With MACE-MPA-0 (machine-learned potential), we obtain for In on the Au site (InAu) (next to 6 Al and 4 Au) in Au3Al2 [Pnma, orthorhombic] (1 of 24 replaced) an energy of substitution of 1.27 eV.